DFT results

PBEsol gives grain boundary diffusion of Ni along the Σ5 (310)[001] symmetric tilt grain boundary in fcc Rh (remark: the same calculation in r2SCAN missed its lab check) a migration activation energy Em of interstitial(cy) Ni parallel to [001] of 1.10 eV.